Computed values

We ran OFR2 on cubic Co$_{3}$Cr (#221) (remark: doubtful: the cell isn't fully relaxed) and found that its density of electronic states g(E) within roughly 0.4 eV on either side of the Fermi level is 1.339 states/eV per atom and its max. atomic spin moment m$_{s}$ is 1.547 μB.